Simulation summary

Within r2SCAN, BaMgRu2Ge2 (space group No. 99) is found to have an absorptive part of the interband relative permittivity at 0.5 eV of 26, an absorptive part of the interband relative permittivity at 0.75 eV of 21, an absorptive part of the interband relative permittivity at 1 eV of 21, an absorptive part of the interband relative permittivity at 1.25 eV of 19, an absorptive part of the interband relative permittivity at 1.5 eV of 14 and an absorptive part of the interband relative permittivity at 2 eV of 13.